First-principles data

| Crystal | Space group | Case | Theory | Calculated energy band gap [eV] |
|---|---|---|---|---|
| intermetallic Pd₄NiIn₅ | P4/mmm | (101) face, film thickness 12.6 Å | HSE06 | 0.00 |